In_Hf point defect close to the interface of amorphous HfO2 on amorphous InGaZn4O7, at a depth of 2.6 Å in amorphous HfO2 from interface 1, 7-fold coordinated by O by HSE06 (remark: one site in one model; a metastable level; involves a charge at which the stack's own anions bond to each other; this method missed its lab check) -> (+1/0) charge transition level above the VBM of amorphous InGaZn4O7 1.70 eV, thermodynamic transition level (+1/0), energy below the conduction band minimum of amorphous InGaZn4O7 0.78 eV, (+1/0) charge transition level above the VBM of amorphous HfO2 1.47 eV, thermodynamic transition level (+1/0), energy below the conduction band minimum of amorphous HfO2 4.08 eV
interstitial-type C defect near the boundary of non-crystalline Al2O3 on non-crystalline InGaZn4O7, 3.5 Å into the amorphous InGaZn4O7 from interface 2, bonded to 3 O at charge +4, bonded to 1 In + 2 O at charge +2 by r2SCAN (remark: one site in one model; the glass itself may hold the carrier; includes a wider rearrangement of the stack; not converged with the cell's size; the same calculation in HSE06 missed its lab check) -> (+4/+2) charge transition level above the VBM of amorphous InGaZn4O7 0.94 eV